When La2MgZrO6 in Fm-3m is calculated with G0W0 with spin-orbit coupling, the calculated band gap is 4.45 eV. When SrBeSiO4 in I-4 is calculated with HSE06 hybrid DFT, the calculated band gap is 6.87 eV. We ran HSE06 hybrid DFT on KTaI3Cl3 in R3m and found that its calculated band gap is 1.95 eV. We ran GGA-PBE on LiFeAs in P4/nmm and found that its calculated band gap is 0.00 eV. We ran r2SCAN+U+rVV10 on Rb2CoPdCl6 in P4/mmm and found that its calculated band gap is 0.69 eV. When Rb2PdSb2 in Cmcm is calculated with r2SCAN meta-GGA, the calculated band gap is 1.04 eV. We ran HSE06 hybrid DFT on cubic CsSnI3 in Pm-3m and found that its calculated band gap is 0.49 eV. When YH2Cl in R-3m is calculated with HSE06 hybrid DFT, the calculated band gap is 2.47 eV. We ran r2SCAN+U on Cu2CoO4 in R3m and found that its calculated band gap is 0.00 eV. We ran HSE06 hybrid DFT on Ca4TiSn3O12 in P-1 and found that its calculated band gap is 4.97 eV. We ran r2SCAN meta-GGA on Sr2CdBr6 in R-3m and found that its calculated band gap is 3.17 eV. When AgCuO2 in Pmna is calculated with GGA-PBE, the calculated band gap is 0.00 eV. When Li4SiO4 in Cmcm is calculated with r2SCAN meta-GGA, the calculated band gap is 6.24 eV. When LiLuSiO4 in I-4 is calculated with DD-r2SCANH with spin-orbit coupling, the calculated band gap is 8.66 eV. When Pr2O3 in C2/m is calculated with HSE06 hybrid DFT (remark: 4f levels left out), the calculated band gap is 5.04 eV. Experiment gives Pr2O3 (phase not stated) a band gap of 3.9 eV. When Tl2HgSiSe4 in I-42m is calculated with HSEsol, the calculated band gap is 1.19 eV. When CaMg2AsP in P3m1 is calculated with HSE06 hybrid DFT, the calculated band gap is 1.99 eV. When NaMnCl3 in Pnma is calculated with r2SCAN+U, the calculated band gap is 4.65 eV. When Be2PtS3 in P42/mmc is calculated with HSEsol, the calculated band gap is 2.52 eV. When Li11Sr2N5 in Cmmm is calculated with HSE06 hybrid DFT, the calculated band gap is 1.72 eV. When HgAu2S2 in C2/c is calculated with HSE06 hybrid DFT, the calculated band gap is 1.37 eV. When K4PbO4 in P-1 is calculated with HSE06 hybrid DFT, the calculated band gap is 3.23 eV. We ran r2SCAN meta-GGA on BaNiH3 in Pm-3m and found that its calculated band gap is 0.00 eV. When CsTi2O3N in P-1 is calculated with r2SCAN+rVV10, the calculated band gap is 2.77 eV. We ran r2SCAN meta-GGA on Rb2LuYO4 in P-3m1 and found that its calculated band gap is 4.02 eV. When Cs5Rb3Ca4Cl16 in Pmc21 is calculated with r2SCAN+rVV10, the calculated band gap is 5.12 eV. We ran HSE06 hybrid DFT on RbPbYF6 in P-6 and found that its calculated band gap is 6.29 eV. We ran DFT-LDA on Mg8Zr2As3Se7 in P-6m2 and found that its calculated band gap is 0.00 eV. We ran r2SCAN meta-GGA on La3ScSb2As3 in P63/mcm and found that its calculated band gap is 0.00 eV. We ran HSE06 hybrid DFT on LiCoO2 in Fd-3m and found that its calculated band gap is 4.36 eV. We ran HSEsol on MgZnBe4N4 in P2/m and found that its calculated band gap is 4.94 eV. When AsSBr in P21/c is calculated with HSE06 hybrid DFT, the calculated band gap is 2.86 eV. In experiments on AsSBr (phase not stated), the optical gap is 2.67 eV (absorption edge).